PdNi5 (P-62m), (10-10) surface, 3.8 Å film by r2SCAN meta-GGA => magnetic moment per atom 0.76 μB/atom
Fe4MoV5 (P4/mmm), (110) surface, 4.1 Å thin film by vdW-DF2 (remark: doubtful) => magnetic moment per atom 0.07 μB/atom